First-principles data

Within transition-state theory on ωB97M-V//r2SCAN+rVV10, bis(ethylcyclopentadienyl)ruthenium adsorbed on a full inhibitor layer of aniline (bound by aniline → C6H6N* + H*; 1.7 per nm²) on HfO2 (amorphous, bare surface) (lateral cell area: 1.19 nm²) (remark: not checked against measurements; crowded by its periodic images; one patch of a glass that a learned potential made; with estimated vibrations) is found to have an E_a(molecular desorption, 250 °C) in the Arrhenius rate law of 1.07 eV, a log10(k_des/s⁻¹) for molecular desorption at 150 °C of 5.5, a log10(k_des/s⁻¹) for molecular desorption at 250 °C of 7.9 and a log10(k_des/s⁻¹) for molecular desorption at 350 °C of 9.6.

Bis(ethylcyclopentadienyl)ruthenium adsorbed on a full inhibitor layer of (dimethylamino)trimethylsilane (bound by SiMe3(NMe2) → SiC3H9* + C2H6N*; 1.2 per nm²) on tungsten (110) surface with an ordered (2×1) oxygen adlayer in three-fold hollows at half-monolayer coverage (lateral cell area: 1.70 nm²) was studied in transition-state theory on r2SCAN+rVV10 (remark: not checked against measurements; with estimated vibrations), where its E_a(molecular desorption, 250 °C) in the Arrhenius rate law equals 0.98 eV, its log10 of the frequency factor for molecular desorption in s⁻¹ at 250 °C equals 18.2, its log10(k_des/s⁻¹) for molecular desorption at 150 °C equals 6.6, its log10(k_des/s⁻¹) for molecular desorption at 250 °C equals 8.8 and its log10(k_des/s⁻¹) for molecular desorption at 350 °C equals 10.3.

Within transition-state theory on optB88-vdW//r2SCAN+rVV10, H2 adsorbed on methylated amorphous SiO2 (a model of SiOCH), with 2.8 Si-CH3 and 1.4 OH per nm², carrying the product of Mo(CO)6 → Mo(CO)5* + CO (lateral cell area: 1.45 nm²) (remark: not checked against measurements; one patch of a glass that a learned potential made; the slab may have a lower form) is found to have an E_a(molecular desorption, 250 °C) in the Arrhenius rate law of 0.06 eV, a log10(k_des/s⁻¹) for molecular desorption at 150 °C of 11.8, a log10(k_des/s⁻¹) for molecular desorption at 250 °C of 11.9, a log10(k_des/s⁻¹) for molecular desorption at 350 °C of 12.0 and a log10(k_des/s⁻¹) for molecular desorption at 450 °C of 12.0.

Within transition-state theory on optB88-vdW//r2SCAN+rVV10, hydridodimethylaluminium adsorbed on a full inhibitor layer of butanethiol (bound by BuSH → C4H9S* + ½ H2; 5.6 per nm²), less one molecule per cell, on clean (100) surface of TiN (lateral cell area: 1.78 nm²) (remark: not checked against measurements; the reference layer relaxed to a lower form; with estimated vibrations) is found to have an E_a(molecular desorption, 250 °C) in the Arrhenius rate law of 1.11 eV, a log10(k_des/s⁻¹) for molecular desorption at 150 °C of 6.6, a log10(k_des/s⁻¹) for molecular desorption at 250 °C of 9.2 and a log10(k_des/s⁻¹) for molecular desorption at 350 °C of 10.9.

Within transition-state theory on r2SCAN+rVV10, tris(acetylacetonato)iridium adsorbed on a full inhibitor layer of (dimethylamino)trimethylsilane (bound by SiMe3(NMe2) → SiC5H14N* + ½ H2; 1.9 per nm²), less one molecule per cell, on clean Ru(0001) (lateral cell area: 1.57 nm²) (remark: not checked against measurements; with estimated vibrations) is found to have an E_a(molecular desorption, 250 °C) in the Arrhenius rate law of 1.65 eV, a log10 of the frequency factor for molecular desorption in s⁻¹ at 250 °C of 22.8, a log10(k_des/s⁻¹) for molecular desorption at 150 °C of 3.1, a log10(k_des/s⁻¹) for molecular desorption at 250 °C of 6.9 and a log10(k_des/s⁻¹) for molecular desorption at 350 °C of 9.4.